Computed values

| formula | case | functional | bond length F-B [Å] | height above the adsorbate-free surface's top heavy atom [Å] |
|---|---|---|---|---|
| clean (101)-oriented anatase-type TiO2 surface | F atom (bonded to B; one of 2 alike) of intact adsorbed BF3, 0.86 nm⁻² coverage | r²SCAN+rVV10 | 1.35 | 2.1 |